{"compound": "HfTiVN3", "space_group": "I4mm", "method": "DFT (PBEsol)", "DOS near E_F (about ±0.2 eV) [states/eV per atom]": 0.512}
{"compound": "K2Cr2Sb2O7", "space_group": "No. 12", "method": "PBE+U", "largest local magnetic moment (spin contribution) [μB]": 2.810}